DFT results

AlSiSe3 (space group P-31m), (0001) surface, ending in 3 Se over Si, from the bulk band edges
functional: r2SCAN+rVV10
ionization energy: 6.04 eV

(10-11) 14H-SiC surface, Si (out of Si2C2) termination above SiC (out of Si3C3), C (out of SiC), Si (out of SiC), Si2C2 (out of Si3C3) and Si2C2, from the bulk band edges
functional: DFT-HSE06
ionization energy: 6.14 eV
observed: SiC (phase not stated): ionisation energy 6.46 eV (p-type; sum of electron affinity and band gap)